With DFT (LDA), we obtain for Sr2Sc2O5 (space group P4/mmm, No. 123) (-1% [100] uniaxial strain) (remark: doubtful) a hole eff. mass (directional harmonic avg.) of 1.162 m₀. With r2SCAN+rVV10, we obtain for Ca3SeO6 (space group R-3, No. 148) a hole eff. mass (directional harmonic avg.) of 2.292 m₀. Calculations on C16H4I4P4 (space group P-1, No. 2) (at 1.5 GPa) with rVV10 yield a hole eff. mass (directional harmonic avg.) of 1.179 m₀. Calculations on C8H2F4Se4 (space group C2/m, No. 12) (at 4.5 GPa) with DFT (LDA) (remark: doubtful) yield a hole eff. mass (directional harmonic avg.) of 1.131 m₀. With DFT (r2SCAN), we obtain for Rb2MnBr4 (space group Fmmm, No. 69) (uniaxial strain ∥ [001]: +2%, transverse dimensions constant) a hole eff. mass (directional harmonic avg.) of 1.782 m₀, a maximum local spin moment of 4.473 Bohr magnetons, a strain energy of 1.502 meV/atom and a uniaxial normal stress (compression negative) of 0.651 GPa. With HSE12s, we obtain for manganese hexafluorotitanate (space group P-1, No. 2) ((010)-plane biaxial strain: -1%) (remark: doubtful) a hole eff. mass (directional harmonic avg.) of 1.839 m₀. With rev-vdW-DF2, we obtain for InBiS (space group C2/m, No. 12) (remark: doubtful: the gap is so narrow that the bands may be inverted) a hole eff. mass (directional harmonic avg.) of 0.230 m₀. With r2SCAN+D3(BJ), we obtain for Mo3SSe5 (space group Cm) (+1.5% biaxial strain in the (001) plane) a hole eff. mass (directional harmonic avg.) of 0.898 m₀, a strain energy of 3.016 meV/atom and an avg. in-plane stress (+ = tension) of 1.708 GPa. With mBEEF, we obtain for CH3F2NOS (space group P-1) (remark: doubtful) a hole eff. mass (directional harmonic avg.) of 7.387 m₀. With PBEsol+U+SOC, we obtain for NaLaRuH6 (space group F-43m, No. 216) a hole eff. mass (directional harmonic avg.) of 3.043 m₀. With hybrid DFT (HSE06), we obtain for Zn2PN3 (space group Cmc21) (+2.4% uniaxial strain along [100]) (remark: doubtful) a hole eff. mass (directional harmonic avg.) of 0.831 m₀. With DFT (r2SCAN), we obtain for MgZnBi4Se8 (space group R3m) a hole eff. mass (directional harmonic avg.) of 0.531 m₀. With DFT-PBEsol, we obtain for LiAlSiGeO6 (space group P2, No. 3) ((010)-plane biaxial strain: -0.5%) a hole eff. mass (directional harmonic avg.) of 2.457 m₀, a strain energy of 0.248 meV/atom and an avg. in-plane stress (+ = tension) of -0.548 GPa. Calculations on Y4Hf3Si3O18 (space group Cm, No. 8) with vdW-DF3-opt1 yield a hole eff. mass (directional harmonic avg.) of 1.683 m₀. Calculations on POF (space group P21, No. 4) (+2.4% [001] uniaxial strain) with GLLB-SC yield a hole eff. mass (directional harmonic avg.) of 1.475 m₀. With rev-vdW-DF2, we obtain for CdAg2C2O6 (space group P-3, No. 147) (remark: doubtful) a hole eff. mass (directional harmonic avg.) of 1.974 m₀. With r2SCAN+D3(BJ), we obtain for C7H8S (space group P21, No. 4) ((010)-plane biaxial strain: +1.2%) a hole eff. mass (directional harmonic avg.) of 5.259 m₀, a strain energy of 0.079 meV/atom and an avg. in-plane stress (+ = tension) of 0.053 GPa. With DFT (r2SCAN), we obtain for SZO (space group Cmcm, No. 63) (remark: doubtful) a hole eff. mass (directional harmonic avg.) of 1.821 m₀. Calculations on Ba5N2SeS (space group Cm, No. 8) with hybrid DFT (HSE06) (remark: doubtful: two programs disagree under PBEsol) yield a hole eff. mass (directional harmonic avg.) of 1.589 m₀. Calculations on AgTlSiSe4 (space group I-4, No. 82) with DFT (r2SCAN) (remark: doubtful) yield a hole eff. mass (directional harmonic avg.) of 0.404 m₀. With DFT (r2SCAN), we obtain for C6H4BBrO2 (space group C2/c, No. 15) (remark: doubtful) a hole eff. mass (directional harmonic avg.) of 2.925 m₀. With TASK, we obtain for NaLiZnS2 (space group P3m1) (+1.5% biaxial strain in the (0001) plane, other dimensions held) a hole eff. mass (directional harmonic avg.) of 0.995 m₀. With GLLB-SC, we obtain for a two-dimensional crystal of ScGeBiTe4 (under an in-plane biaxial strain of +1%) a hole eff. mass (directional harmonic avg.) of 0.549 m₀. Calculations on C2H6Hg (space group P21/c, No. 14) (at 0.5 GPa) with HSE06+D3 (remark: doubtful) yield a hole eff. mass (directional harmonic avg.) of 2.478 m₀.